Compound & Space group & Case & Method & Average DOS within approximately ±0.2 eV of the Fermi level [states/eV per atom] & Energy difference ΔE with respect to the unstrained lattice [meV atom⁻¹] & Shear stress τ [GPa] \\
\hline
KLaNb2O6 & P4/mmm & +5.4% shear strain between [001] and [100] & r²SCAN & 0.288 & 7.917 & 3.664 \\